DFT (r2SCAN) run on reduced-density amorphous InGaZnO4 (ρ = 5.24 g cm⁻³), O atom (bonded to 2 In, 1 Ga and 1 Zn; 3.44 Å from the defect) at interstitial H (charge -1; as H on metal; nearest metals Zn at 1.8 Å, In at 1.9 Å, In at 2.8 Å, Ga at 2.8 Å and In at 3.1 Å) (remark: such values missed their lab check; a learned potential made the glass; usually not the lowest form at this charge; the sign means little, as η is near 1) finished: NQCC C_Q for ¹⁷O = -2.24 MHz, electric field gradient asymmetry parameter = 0.91
r²SCAN on r²SCAN+rVV10 geometries run on slab model of the monoclinic Hf0.5Zr0.5O2 (001) surface (P21/c, free-standing, 2 cation layers), Hf and Zr in alternate planes, with 2 × (O replaced by 2 F) on each face per 27 Å² cell (remark: not checked against measurements) finished: surface energy γ (mean of both faces, relative to the crystal and free HF and H2O at 0 K) = -1.1 J m-2, excess energy over the bulk monoclinic (P21/c) polymorph and free HF and H2O molecules at 0 K = -922.7 meV per cation, energy of the parent bulk crystal relative to the bulk monoclinic (P21/c) phase = 0.3 meV per cation, ΔE per O → 2 F exchange vs. the bare slab (HF in, H2O out, negative if favorable) = -2.498 eV, absolute vacuum-level difference between the two surfaces = 0.11 eV
r²SCAN+rVV10 run on a-HfO2, reaction Hf-O + H2 → Hf-H + H-O of one molecule with one Hf-O bond, at one 2.17 Å bond picked as typical, with the attacked Hf bonded to 7 O, and the leaving O to 4 Hf at angles of 101°, 106° and 130° to the bond (remark: a learned potential made the glass) finished: zero-point energy correction to the pre-reaction complex energy (relative to the free gas and the empty glass) = 0.17 eV
r²SCAN molecular dynamics run on Si (space group Fd-3m), primary knock-on silicon atom, bonded to 4 Si, 144-atom cell at 0 K, kicked along [1 0.47 0.85], 16° from pointing at a bonded neighbour, on a line that passes 0.7 Å from the Si atom 2.3 Å ahead (remark: not checked against measurements; may be too low, as the damage wasn't relaxed; from the kinematics of one head-on collision with a free atom) finished: lowest Xe ion impact energy that can deliver the threshold recoil for any residual damage = 23.6 eV, threshold electron energy for any lasting knock-on damage = 153 keV
RPBE + defect scattering theory run on AlHf (space group Cmcm), point defect Hf_Al (remark: not checked against measurements) finished: orientationally averaged specific residual resistivity (dilute limit) = 32.9 μΩ cm per at.%
r²SCAN+rVV10 run on adsorbed TiF4 on bare Cu(111), coverage 1.14 per nm², intact (remark: this method missed its lab check) finished: adsorption energy (negative if bound) = -0.39 eV
transition-state theory on r²SCAN+rVV10 run on amorphous SiO2 with 4.1 OH/nm², HfCl4 adsorbed on a full inhibitor layer of methanesulfonic acid (bound by MeSO3H + OH* → CH3SO3* + H2O; 3.4 per nm²), 1.45 nm² cell (remark: not checked against measurements; one patch of a glass that a learned potential made; the slab has a lower form; with estimated vibrations) finished: activation energy for molecular desorption from the Arrhenius equation at 250 °C = 1.29 eV, log10 of the pre-exponential for desorption of the adsorbed molecule without reaction, in s⁻¹, at 250 °C = 18.7, log10 of the rate coefficient for molecular desorption in s⁻¹ at 150 °C = 3.4, log10 of the rate coefficient for molecular desorption in s⁻¹ at 250 °C = 6.3, log10 of the rate coefficient for molecular desorption in s⁻¹ at 350 °C = 8.3
HSEsol run on 2H-AlN, point defect Y_Al, in its lowest form at each charge (remark: not checked against measurements) finished: (+/0) thermodynamic transition level above the valence band edge = 0.08 eV, pressure coefficient of the (+1/0) transition level relative to the valence band maximum = 2 meV/GPa, d(EC − ET)/dp, +1/0 level = 41 meV/GPa